Calculated properties

According to r2SCAN+rVV10, a top Al atom (originally bonded to 5 F) carrying 2 tfac (the surface has 2 F fewer; tfac = trifluoroacetylacetonate) on α-AlF3(01-12) at the pentacoordinated surface site (surface unit cell of 1.92 nm²) (remark: a state may be metastable) has an Al Bader charge of 2.66 e, a Q_Bader(ligands, total) of -1.71 e, an outward displacement Δz of the aluminum atom of 0.32 Å, a length of the shortest bond between Al and a surface atom of 1.77 Å and a number of remaining Al–surface bonds of 4.